Q: What does r2SCAN+rVV10 give for an unsupported 6-cation-layer (100) slab cleaved from ferroelectric o-ZrO2 (Pca21) (polar axis along c, each face with 1 × (2 N substituted for 3 O) per 26 Å² surface cell) (remark: not checked against measurements)?
A: The avg. bond length of surface N (CN = 4) is 2.19 Å, the mean net Bader charge of surface N coordinated to 4 metal atoms is -1.72 e, the avg. bond length of surface O (CN = 2) is 2.02 Å and the mean net Bader charge of surface O coordinated to 2 metal atoms is -1.29 e.

Q: What does r2SCAN+rVV10 give for an unsupported ultrathin film of alpha-phase Al2O3 (corundum, R-3c) consisting of 8 cation layers parallel to (01-12) (Miller indices based on a 4.8 × 4.8 × 13.0 Å unit cell, replacement of 3 O with 2 N, 1 such per 24 Å² cell on each surface) (remark: not checked against measurements)?
A: The avg. bond length of surface N (CN = 4) is 1.95 Å, the mean net Bader charge of surface N coordinated to 4 metal atoms is -2.34 e, the avg. bond length of surface O (CN = 2) is 1.78 Å, the mean net Bader charge of surface O coordinated to 2 metal atoms is -1.64 e, the avg. bond length of surface O (CN = 4) is 1.86 Å and the mean net Bader charge of surface O coordinated to 4 metal atoms is -1.72 e.